Formula; System; Functional; Remark; Result
BP (F-43m) with Sn on 6.25% of the B sites (2.7×10²¹ cm⁻³); periodic array of neutral dopants, at the undoped r2SCAN lattice, no spin-orbit coupling; r2SCAN; "not checked against measurements; the Fermi level is uncertain"; Fermi energy measured from the bottom of the conduction band 0.479 eV
Br-doped cubic ZnS (F-43m) with 6.25% of the S sites substituted (1.6×10²¹ cm⁻³); non-SOC calculation, ordered array of neutral impurities, host at its undoped r2SCAN lattice constants; LAK on r2SCAN geometries; "not checked against measurements; the Fermi level is uncertain; the sampled k-points may miss some valleys"; Fermi energy measured from the bottom of the conduction band 1.056 eV
α-Ga2O3:H (R-3c) with 1.04% of O replaced by H (6.5 × 10^20 cm^-3); non-SOC calculation, ordered array of neutral impurities, host at its undoped r2SCAN lattice constants; r2SCAN; "not checked against measurements; the Fermi level is uncertain"; Fermi energy measured from the bottom of the conduction band 0.804 eV
Si3Ge (P-4m2) doped with antimony to 1.9×10²⁰ cm⁻³ (0.521% of the silicon sites); ordered alloy, neutral dopants (periodic supercell), site neighbored by 2 Si and 2 Ge, pristine r2SCAN lattice, site symmetry mm2, spin-orbit coupling excluded; LAK on r2SCAN geometries; "not checked against measurements; another form is close in energy, and other methods may prefer it; the sampled k-points may miss some valleys"; Fermi energy measured from the bottom of the conduction band 0.200 eV
Nb-doped cubic SrTiO3 (Pm-3m) with 12.5% of the Ti sites substituted (2.1×10²¹ cm⁻³); non-SOC calculation, ordered array of neutral impurities, host at its undoped r2SCAN lattice constants; LAK on r2SCAN geometries; "not checked against measurements; forms that distort the whole host were lower"; Fermi energy measured from the bottom of the conduction band 0.259 eV
α-Ga2O3 (R-3c) with F on 4.17% of the O sites (2.6×10²¹ cm⁻³); periodic array of neutral dopants, at the undoped r2SCAN lattice, no spin-orbit coupling; LAK on r2SCAN geometries; not checked against measurements; Fermi energy above the conduction band edge for jellium doping of the pure host to the same electron density 1.792 eV
Zn2SnO4 (P4122) with Mo at 3.1×10²¹ cm⁻³ on 12.5% of Zn sites; periodic neutral impurity centers, 6 O in the first coordination shell, pristine r2SCAN lattice vectors, non-SOC calculation; r2SCAN; not checked against measurements; "height of the Fermi level above the conduction band bottom for rigid-band doping of the pure crystal to the same free-electron density 1.912 eV; rigid-band density of states at the Fermi level of the undoped host at the same electron concentration 3.6e+21 per eV per cm³"
Ta-substituted β-Ga2O3 (C2/m, Ta on Ga sites, Ta/(Ta+Ga) = 4.17 at.%, 1.6×10²¹ cm⁻³); periodic neutral impurity centers of C_1h symmetry, 6 O in the first coordination shell, pristine r2SCAN lattice vectors, non-SOC calculation; HSE06 on r2SCAN geometries; not checked against measurements; Fermi energy above the conduction band edge for jellium doping of the pure host to the same electron density 1.434 eV
MgZnO2 (Pmc21) with Ga on 6.25% of the Mg sites (1.3×10²¹ cm⁻³); ordered alloy, periodic array of neutral dopants, at the undoped r2SCAN lattice, no spin-orbit coupling; TASK on r2SCAN geometries; not checked against measurements; "height of the Fermi level above the conduction band bottom for rigid-band doping of the pure crystal to the same free-electron density 1.021 eV; rigid-band density of states at the Fermi level of the undoped host at the same electron concentration 2.3e+21 per eV per cm³"
diamond (Fd-3m) with Sb on 3.12% of the C sites (5.5×10²¹ cm⁻³); periodic array of neutral dopants, at the undoped r2SCAN lattice, no spin-orbit coupling; r2SCAN; "not checked against measurements; the Fermi level is uncertain"; Fermi energy measured from the bottom of the conduction band 0.546 eV
P63mc phase of InN incorporating 2.0×10²¹ Ge atoms per cm³ in place of 6.25% of its In atoms; non-SOC calculation, ordered array of neutral impurities, host at its undoped r2SCAN lattice constants; HSE06 on r2SCAN geometries; not checked against measurements; Fermi energy above the conduction band edge for jellium doping of the pure host to the same electron density 2.175 eV
H-doped cubic SrTiO3 (Pm-3m) with 2.08% of the O sites substituted (1.0×10²¹ cm⁻³); non-SOC calculation, ordered array of neutral impurities, host at its undoped r2SCAN lattice constants; LAK on r2SCAN geometries; not checked against measurements; Fermi energy measured from the bottom of the conduction band 0.144 eV
Se-site-doped ZnSe (F-43m) with 6.9×10²⁰ I atoms per cm³ (3.12% of that sublattice); non-SOC calculation, ordered array of neutral impurities, host at its undoped r2SCAN lattice constants; TASK on r2SCAN geometries; "not checked against measurements; the sampled k-points may miss some valleys"; Fermi energy measured from the bottom of the conduction band 1.028 eV
P63mc phase of ZnO incorporating 1.2×10²¹ V atoms per cm³ in place of 2.78% of its Zn atoms; non-SOC calculation, ordered array of neutral impurities, host at its undoped r2SCAN lattice constants; TASK on r2SCAN geometries; not checked against measurements; "height of the Fermi level above the conduction band bottom for rigid-band doping of the pure crystal to the same free-electron density 1.139 eV; rigid-band density of states at the Fermi level of the undoped host at the same electron concentration 2e+21 per eV per cm³"
Te-site-doped CdTe (F-43m) with 4.5×10²⁰ I atoms per cm³ (3.12% of that sublattice); ordered doping with neutral centers, lattice parameters constrained to undoped r2SCAN+rVV10 values, excluding spin-orbit coupling; r2SCAN; "not checked against measurements; the sampled k-points may miss some valleys"; Fermi energy measured from the bottom of the conduction band 0.991 eV
AlP (F-43m) with Se on 3.12% of the P sites (7.6×10²⁰ cm⁻³); periodic array of neutral dopants, at the undoped r2SCAN lattice, no spin-orbit coupling; r2SCAN; not checked against measurements; "height of the Fermi level above the conduction band bottom for rigid-band doping of the pure crystal to the same free-electron density 0.352 eV; rigid-band density of states at the Fermi level of the undoped host at the same electron concentration 3.8e+21 per eV per cm³"